{"compound": "stannite CuZn2InS4", "space_group": "I-42m", "method": "r2SCAN meta-GGA", "vibrational free energy (50 K) [meV/atom]": 37, "vibrational free energy (100 K) [meV/atom]": 33, "vibrational free energy (200 K) [meV/atom]": 16, "vibrational free energy (298 K) [meV/atom]": -11, "vibrational free energy (600 K) [meV/atom]": -137, "vibrational free energy (1000 K) [meV/atom]": -363}
{"compound": "AlVMoO6", "space_group": "P42nm", "method": "r2SCAN+U", "vibrational free energy (50 K) [meV/atom]": 77, "vibrational free energy (100 K) [meV/atom]": 76, "vibrational free energy (200 K) [meV/atom]": 71, "vibrational free energy (298 K) [meV/atom]": 58, "vibrational free energy (600 K) [meV/atom]": -13, "vibrational free energy (1000 K) [meV/atom]": -161}
{"compound": "LiSbSr", "space_group": "#62", "method": "r2SCAN+rVV10", "vibrational free energy (50 K) [meV/atom]": 30, "vibrational free energy (100 K) [meV/atom]": 25, "vibrational free energy (200 K) [meV/atom]": 3, "vibrational free energy (298 K) [meV/atom]": -29, "vibrational free energy (600 K) [meV/atom]": -171, "vibrational free energy (1000 K) [meV/atom]": -418}
{"compound": "MnP2O6", "space_group": "C2/c", "method": "r2SCAN+U", "vibrational free energy (50 K) [meV/atom]": 96, "vibrational free energy (100 K) [meV/atom]": 95, "vibrational free energy (200 K) [meV/atom]": 87, "vibrational free energy (298 K) [meV/atom]": 74, "vibrational free energy (600 K) [meV/atom]": 2, "vibrational free energy (1000 K) [meV/atom]": -144}
{"compound": "La2Se5Zr", "space_group": "#62", "method": "r2SCAN+rVV10", "vibrational free energy (50 K) [meV/atom]": 24, "vibrational free energy (100 K) [meV/atom]": 20, "vibrational free energy (200 K) [meV/atom]": -3, "vibrational free energy (298 K) [meV/atom]": -37, "vibrational free energy (600 K) [meV/atom]": -186, "vibrational free energy (1000 K) [meV/atom]": -443}
{"compound": "ordered CrTeBr0.5Cl0.5", "space_group": "#25", "method": "r2SCAN+rVV10", "vibrational free energy (50 K) [meV/atom]": 28, "vibrational free energy (100 K) [meV/atom]": 23, "vibrational free energy (200 K) [meV/atom]": 2, "vibrational free energy (298 K) [meV/atom]": -31, "vibrational free energy (600 K) [meV/atom]": -173, "vibrational free energy (1000 K) [meV/atom]": -422}
{"compound": "AgF6MgRu", "space_group": "#163", "method": "r2SCAN meta-GGA", "vibrational free energy (50 K) [meV/atom]": 49, "vibrational free energy (100 K) [meV/atom]": 46, "vibrational free energy (200 K) [meV/atom]": 32, "vibrational free energy (298 K) [meV/atom]": 9, "vibrational free energy (600 K) [meV/atom]": -100, "vibrational free energy (1000 K) [meV/atom]": -302}
{"compound": "CsCl-type MgSc", "method": "r2SCAN meta-GGA", "vibrational free energy (50 K) [meV/atom]": 34, "vibrational free energy (100 K) [meV/atom]": 31, "vibrational free energy (200 K) [meV/atom]": 14, "vibrational free energy (298 K) [meV/atom]": -13, "vibrational free energy (600 K) [meV/atom]": -139, "vibrational free energy (1000 K) [meV/atom]": -365}